Simulation summary

Al3InO6 (No. 146), keeping the GaAl3O6 lattice / MACE-MPA-0 (machine-learned potential) / C44: 124.6 GPa / Voigt-Reuss-Hill Poisson ratio ν_VRH: 0.297 / polycrystalline longitudinal sound velocity: 9.155 km s⁻¹ / polycrystalline shear wave velocity: 4.920 km s⁻¹ / Debye temperature from elastic constants: 785.4 K
Sn3GeTe4 (R3m), +2.4% biaxial strain in the (10-10) plane, other dimensions held / PET-OMat-S (machine-learned potential) / strain energy: 7.157 meV per atom / mean biaxial stress (tension positive): 1.394 GPa
Sn2SrCaO6 (No. 123) / GGA-PBEsol / a: 5.719 Å / lattice parameter c: 4.042 Å / density: 5.791 g/cm^3 / mean nearest-neighbour distance: 2.188 Å / shortest Sn nearest-neighbour distance: 2.021 Å / longest center-to-vertex distance in the Sn coordination polyhedron: 2.022 Å
Cs2Se (No. 194), under 2 GPa pressure / GGA-PBE / a: 5.909 Å / lattice parameter c: 7.664 Å / density: 4.940 g/cm^3 / mean nearest-neighbour distance: 3.552 Å / shortest Se nearest-neighbour distance: 3.412 Å / longest center-to-vertex distance in the Se coordination polyhedron: 3.412 Å; vs experiment: Cs2Se (phase not stated) at ambient pressure: density = 4.39 g/cm³ (pycnometric)
PtPdSe2S2, two-dimensional (2D) nanosheet, εxx = +2.25%, other strain components zero, x ∥ shortest lattice vector / GGA-PBE / conduction band minimum below the vacuum level: 4.39 eV
PdRuCo4Pt2 (P2/m) / MACE-MPA-0 (machine-learned potential) / cell volume per atom: 13.4 Å³ per atom
Pt3CoSi8 (No. 47) / RPBE (remark: doubtful: it includes the strain energy of another functional's geometry) / enthalpy of formation: -0.38 eV atom⁻¹
AlGa3O6 (No. 8), -1.6% [010] uniaxial strain / PBEsol+D3 / hole effective mass (harmonic mean over directions): 3.362 mₑ